Simulation summary

When a Se-for-N substitution (site 1 of 5) in Ga8N5P3 [P3m1] (substitution level 1/15) is calculated with r2SCAN, the unit cell dimension a is 3.481 Å, the lattice parameter c is 22.65 Å, the mean distance between the dopant and its 4 nearest neighbours is 2.481 Å and the change in cell volume per atom is 3.319 %.
When a F-for-N substitution in BiLa7Sb2N2 [I4/mmm] (with 25% fluorine) is calculated with r2SCAN, the unit cell dimension a is 5.010 Å, the lattice parameter c is 27.08 Å, the mean distance between the dopant and its 6 nearest neighbours is 2.643 Å and the change in cell volume per atom is -0.475 %.
We ran r2SCAN on a Te-for-vanadium substitution in alpha-divanadium pentoxide [Pmmn] (substitution level 1/8) (remark: doubtful) and found that its unit cell dimension a is 3.613 Å, its lattice parameter b is 11.64 Å, its lattice parameter c is 4.204 Å and its change in cell volume per atom is -0.852 %.
When a Cl-for-Se substitution (site 2 of 5) in Zn7Se5Te2 [R3m] (substitution level 1/15) is calculated with r2SCAN, the unit cell dimension a is 4.124 Å, the lattice parameter c is 70.29 Å, the mean distance between the dopant and its 4 nearest neighbours is 2.630 Å and the change in cell volume per atom is 1.190 %.